DFT results

Crystal, Space group, Functional, Work function [eV]
(101) Ag1 Li2 Sn2 surface, I41/amd, r2SCAN+rVV10, 4.43
(21-30) In1 N3 Y4 surface, P63/mmc, r2SCAN+rVV10, 2.61